DFT results

| Formula | Case | Functional | Remark | Change in E_ads with respect to the pristine surface (positive = less strongly bound) [eV] |
|---|---|---|---|---|
| HCOOH adsorbed on CO-precovered Ru(10-15) with 8.9 CO per nm² | 1.35 nm² surface supercell | rev-vdW-DF2 | this method missed its lab check on clean surfaces; the layer rearranges into a higher form than its reference, and a lower one may exist; an adsorbed state may be short-lived; the search may have missed a lower arrangement of the layer | 0.38 |